r2SCAN meta-GGA run on Si (P21/m) finished: average Si Bader charge = 0.00 e